Simulation summary

Fe7Al (space group Fm-3m) was studied in PET-OMat-S (machine-learned potential), where its formation energy equals 0.00 eV per atom.